First-principles data

Q: What does transition-state theory on r²SCAN+rVV10 (no better than guessing on published processes) give for the initial uptake of MoOCl4 with no inhibitor on clean TiN(100) vs. a-Al₂O₃ with 7.2 OH/nm² (precursor partial pressure 10 Pa) (remark: this method missed its lab check on sticking probabilities; first steps on ideal surfaces, not a film's selectivity; one patch of a glass that a learned potential made; the slab has a lower form; this approach missed its lab check on selectivity; uptake on TiN(100) may be too high)?
A: The log₁₀ of the uptake selectivity ratio, TiN(100) over Al₂O₃, at 250 °C is 0.0, the log₁₀ of the uptake selectivity ratio, TiN(100) over Al₂O₃, at 400 °C is 0.0 and the log₁₀ of the uptake selectivity ratio, TiN(100) over Al₂O₃, at 550 °C is 0.0.